[GGA-PBE] Cu2InGaO4 in P-3m1, +2.4% biaxial strain in the (0001) plane: energy difference ΔE with respect to the unstrained lattice = 8.705 meV/atom, mean in-plane stress σ_∥ (positive = tensile) = 4.356 GPa
[PET-OMAD-S (machine-learned potential)] MoO₃, 2D slab, biaxial in-plane strain ε = +1.6%: energy difference ΔE with respect to the unstrained lattice = 4.211 meV/atom, mean in-plane stress (σ_xx + σ_yy)/2 (negative in compression) = 2.248 N/m